First-principles data

- Cl_O defect in a-In-Ga-Zn-O with a cation ratio of In:Ga:Zn = 4:2:3, O site, d(In–O) = 2.07, 2.10, 2.17 Å in the defect-free cell: HSE06 (relaxed in HSE06) (remark: a learned potential made the glass; not checked against measurements; one site in one model) Fermi level, counted upwards from the conduction band minimum, at which the ion takes two electrons and parts into a neutral O vacancy and a distant ion (charge +1) 0.70 eV
- substitutional Cl on the O site in amorphous In-Ga-O (In:Ga = 1:1), at an O position whose bonds measured 1.84 and 1.84 Å to Ga and 2.18 Å to In before the defect was introduced: DD-PBE0 (remark: a learned potential made the glass; not checked against measurements; one site in one model) Fermi level, counted upwards from the conduction band minimum, at which the ion takes two electrons and parts into a neutral O vacancy and a distant ion (charge +1) 0.48 eV
- substitutional F on the O site in amorphous In-Ga-O (In:Ga = 2:1), O site originally coordinated by four In atoms at 2.12, 2.15, 2.24 and 2.26 Å: HSE06 (remark: a learned potential made the glass; not checked against measurements; one site in one model; it settled at another place or with other bonds; includes a lasting rearrangement of the glass) Fermi level, counted upwards from the conduction band minimum, at which the ion takes two electrons and parts into a neutral O vacancy and a distant ion (charge +1) 1.17 eV
- substitutional Cl on the O site in amorphous Ga-Zn-O (Ga:Zn = 5:1), mean value over the sites: DD-PBE0 (remark: a learned potential made the glass; not checked against measurements) Fermi level, counted upwards from the conduction band minimum, at which the ion takes two electrons and parts into a neutral O vacancy and a distant ion (charge +1) -0.93 eV
- substitutional F on the O site in amorphous In-Zn-O (In:Zn = 1:3), on a fourfold-coordinated O site with Zn (1.95, 2.00, 2.03 Å) and In (2.05 Å) neighbors in the pristine host: HSE06 (relaxed in HSE06) (remark: a learned potential made the glass; not checked against measurements; one site in one model; includes a lasting rearrangement of the glass) Fermi level, counted upwards from the conduction band minimum, at which the ion takes two electrons and parts into a neutral O vacancy and a distant ion (charge +1) 0.55 eV
- Cl_O defect in a-In-Ga-Zn-O with a cation ratio of In:Ga:Zn = 2:3:1, on the oxygen site formerly bound to gallium at 1.86 Å, zinc at 2.05 Å and indium at 2.10 and 2.30 Å: DD-PBE0 (remark: a learned potential made the glass; not checked against measurements; one site in one model) Fermi level, counted upwards from the conduction band minimum, at which the ion takes two electrons and parts into a neutral O vacancy and a distant ion (charge +1) -0.21 eV
- F on O's site in amorphous In-Ga-Zn oxide (In:Ga:Zn = 3:1:2), mean over sites: DD-PBE0 (remark: a learned potential made the glass; not checked against measurements; the sites that gave a value needn't be typical; some of the neutral vacancies are shallow in r2SCAN, and may ionise in a larger cell) Fermi level, counted upwards from the conduction band minimum, at which the ion takes two electrons and parts into a neutral O vacancy and a distant ion (charge +1) 0.26 eV
- F on O's site in amorphous Ga2O3, at an O site originally bonded to Ga at 1.85 Å, Ga at 1.85 Å, Ga at 1.96 Å: HSE06 (remark: a learned potential made the glass; not checked against measurements; one site in one model) Fermi level, counted upwards from the conduction band minimum, at which the ion takes two electrons and parts into a neutral O vacancy and a distant ion (charge +1) -0.01 eV
- Cl on O's site in amorphous In-Ga-Zn oxide (In:Ga:Zn = 4:1:1), at an O site originally bonded to Zn at 2.02 Å, In at 2.16 Å, In at 2.16 Å, In at 2.39 Å: HSE06 (relaxed in HSE06) (remark: a learned potential made the glass; not checked against measurements; one site in one model) Fermi level, counted upwards from the conduction band minimum, at which the ion takes two electrons and parts into a neutral O vacancy and a distant ion (charge +1) 0.66 eV
- F on O's site in amorphous In-Zn oxide (In:Zn = 1:5), at an O site originally bonded to Zn at 1.94 Å, Zn at 1.94 Å, Zn at 2.03 Å, Zn at 2.14 Å: HSE06 (relaxed in HSE06) (remark: a learned potential made the glass; not checked against measurements; one site in one model) Fermi level, counted upwards from the conduction band minimum, at which the ion takes two electrons and parts into a neutral O vacancy and a distant ion (charge +1) 0.74 eV
- Cl_O defect in a-In-Ga-Zn-O with a cation ratio of In:Ga:Zn = 1:4:1, mean value over the sites: HISS (remark: a learned potential made the glass; not checked against measurements; the sites that gave a value needn't be typical; some of the neutral vacancies are shallow in r2SCAN, and may ionise in a larger cell) Fermi level, counted upwards from the conduction band minimum, at which the ion takes two electrons and parts into a neutral O vacancy and a distant ion (charge +1) -0.03 eV
- Cl on O's site in amorphous In-Ga-Zn oxide (In:Ga:Zn = 1:3:2), mean over sites: HISS (remark: a learned potential made the glass; not checked against measurements) Fermi level, counted upwards from the conduction band minimum, at which the ion takes two electrons and parts into a neutral O vacancy and a distant ion (charge +1) -0.28 eV